Calculated properties

| Compound | System | Functional | Remark | Thermochemical threshold at 0 K [eV] |
|---|---|---|---|---|
| the gas-phase dissociative ionization e⁻ + HfCp(OH) → HfCp + OH⁺ + 2 e⁻ | - | r2SCAN-D4//ωB97X-D3(BJ) | not checked against measurements | 18.70 |
| the gas-phase dissociative ionization e⁻ + P(SH)2 → P(SH) + SH⁺ + 2 e⁻ | - | PBE0-D3(BJ)//ωB97X-D3(BJ) | not checked against measurements; a ground state's spin is unsure | 13.16 |
| the gas-phase dissociative ionization e⁻ + SiMe2(OMe) → SiMe2 + OCH3⁺ (rearranged) + 2 e⁻ | - | r2SCAN-D4//ωB97X-D3(BJ) | not checked against measurements | 11.29 |
| the gas-phase ion-pair formation e⁻ + IrOCl4 → IrCl4⁺ + O⁻ + e⁻ | - | B2GP-PLYP-D3(BJ)//ωB97X-D3(BJ) | not checked against measurements | 11.03 |
| gas-phase dissociative electron attachment e⁻ + SiH3(iPr) → SiH2(iPr) + H⁻ | - | r2SCAN-D4//ωB97X-D3(BJ) | not checked against measurements | 3.06 |
| the gas-phase dissociative electron attachment e⁻ + GaMe(AsH3) → Ga(AsH3) + CH3⁻ | - | ωB97M-V//ωB97X-D3(BJ) | not checked against measurements | 2.61 |
| gas-phase dissociative ionization e⁻ + InCl3(py) → InCl2(py)⁺ + Cl + 2 e⁻ | py: pyridine | B2GP-PLYP-D3(BJ)//ωB97X-D3(BJ) | not checked against measurements | 10.44 |
| gas-phase dissociative ionization e⁻ + BCl2(OPh) → BCl2⁺ + OPh + 2 e⁻ | - | B2GP-PLYP-D3(BJ)//ωB97X-D3(BJ) | not checked against measurements; spin-contaminated | 12.39 |
| electron-impact dissociative attachment of As(O)H gas forming AsO and H⁻ | - | CCSD(T)//ωB97X-D3(BJ) | not checked against measurements | 1.78 |
| gas-phase dissociative electron attachment e⁻ + RhCp(CO)(PH3) → Rh(CO)(PH3) + Cp⁻ | - | ωB97M-V//ωB97X-D3(BJ) | not checked against measurements | 1.63 |
| the gas-phase dissociative electron attachment e⁻ + TeO(OH) → Te(OH) + O⁻ | - | PBE0-D3(BJ)//ωB97X-D3(BJ) | not checked against measurements | 2.40 |
| gas-phase dissociative ionization e⁻ + GeH(NMe2) → Ge(NMe2)⁺ + H + 2 e⁻ | - | PBE0-D3(BJ)//ωB97X-D3(BJ) | not checked against measurements | 9.33 |
| gas-phase ion-pair formation e⁻ + Ru(EtCp)Me(CO)2 → Ru(EtCp)(CO)2⁺ (rearranged) + CH3⁻ + e⁻ | - | ωB97M-V//ωB97X-D3(BJ) | not checked against measurements | 8.82 |
| gas-phase ion-pair formation e⁻ + GaMe2(OSiH3) → GaMe(OSiH3)⁺ + CH3⁻ + e⁻ | - | CCSD(T)//ωB97X-D3(BJ) | not checked against measurements | 9.82 |
| ionizing collision of an electron with a free InF(NH2) molecule producing In(NH2) + F⁺ + 2e | - | PBE0-D3(BJ)//ωB97X-D3(BJ) | not checked against measurements | 20.54 |
| ionizing collision of an electron with a free HfOBr molecule producing HfBr + O⁺ + 2e | - | CCSD(T)//ωB97X-D3(BJ) | not checked against measurements | 21.01 |